Calculations on P_Si–Hᵢ in sinoite (Si₂N₂O) (ground-state structure at each charge state q) with r²SCAN (remark: not checked against measurements) yield an ε(0/−2) − Ev of 4.52 eV, a pressure coefficient of the (0/-2) transition level relative to the valence band maximum of 68 meV/GPa and a pressure coefficient of the (0/-2) transition level relative to the conduction band, as depth below the CBM of -2 meV/GPa.
With r2SCAN+rVV10, we obtain for WF₆ on the fully Ge–Cl terminated Ge(111) surface (associative (non-dissociative) adsorption at 0.80 nm⁻²) (remark: not checked against measurements) an E_ads (negative for stable adsorption) of -0.21 eV.
With LAK with a full core hole on r2SCAN geometries, we obtain for an O atom (of a hydroxyl; neighbours Ga at 1.96 Å (which has 5 O), Ga at 2.05 Å (6 O), Ga at 2.14 Å (5 O); H at 0.992 Å; 0.99 Å from the defect) at interstitial H (charge +1; as a hydroxyl; nearest metals Ga at 2.4 Å, Ga at 2.4 Å, Ga at 2.5 Å, Ga at 2.5 Å and Ga at 2.6 Å) in glassy Ga₂O₃ (remark: such values missed their lab check; a learned potential made the glass) an O K-edge onset energy relative to that of the same atom in the defect-free cell of 1.98 eV and an O K-edge absorption centroid shift relative to the same atom without the defect of 0.72 eV.
With LAK on r2SCAN geometries, we obtain for an O atom (bonded to 2 In and 2 Zn; 3.20 Å from the defect) at an O vacancy (charge +2; the missing O was bonded to 1 Ga and 3 Zn; nearest metals Zn at 1.7 Å, Ga at 2.3 Å, Ga at 2.6 Å, Zn at 2.8 Å and Zn at 2.8 Å) in amorphous mixed oxide of indium, gallium and zinc in the atomic proportions 1:3:6 (remark: such values missed their lab check; a learned potential made the glass; includes a lasting rearrangement of the glass) a ¹⁷O C_Q of 1.73 MHz.
Calculations on In on Hf's site next to In on Hf's site in monoclinic HfO2 (space group P21/c) (charge -1, spin 1/2, about C1 symmetry, nucleus: O with 3 Hf at 2.04 to 2.15 Å, 2.74 Å from the atom with the most spin) with PBEsol on HSE06 geometries (remark: this charge is never the stable one) yield an isotropic hyperfine parameter a for ¹⁷O of -6.28 MHz, an axial component of the ¹⁷O hyperfine tensor, (A∥ − A_iso)/2 of -12.6 MHz, a ¹⁷O nuclear quadrupole coupling e²Qq/h of -1.31 MHz and a spin-up minus spin-down electron count in the atom's Voronoi cell of 0.080 electrons.
Calculations on a wurtzite-phase ZnO(0001) film with top and bottom RhAl(110) electrodes shorted together (8 cation planes thick, CsCl-type RhAl strained to fit the film, abrupt single-domain model, at the interface that the polarization points away from) with r2SCAN+rVV10 (remark: not checked against measurements; the electrode is strained by up to 6.0%) yield an interplanar distance from the film's interfacial cation layer to the nearest electrode plane of 2.72 Å, a buckling Δz of the first electrode plane of 1.00 Å, a QTAIM charge per unit area on the closer half of the electrode of 5.31 e/nm², a mean O Bader charge (outermost O sites of the film) of -1.38 e and a z(outermost O) − z(outermost cations) in the film (z pointing outward) of 0.72 Å.
Calculations on a surface Cu atom (bonded to 9 Cu, and to N of the adsorbate; 0.3 Å above the adsorbate-free surface's top heavy atom; one of 2 alike) beside intact adsorbed Ti(NMe2)4 on bare Cu(111) surface (coverage = 0.67/nm2) with PBEsol ΔSCF on r2SCAN+rVV10 geometries (remark: its lab check passed, but had no case like this) yield a Cu 2p3/2 core-level binding energy relative to EF (calibrated against one experimental peak) of 932.58 eV and a Cu 2p3/2 relative binding energy (substrate line set to zero) of -0.23 eV.
Calculations on CH₃C(CH₂)N* dissociating to CH₂C(CH₂)N* + H* on Al/Cu-terminated η2-CuAl(001) (b < c < a) with rev-vdW-DF2 (remark: not checked against measurements) yield a reaction energy with each species adsorbed separately of 0.20 eV.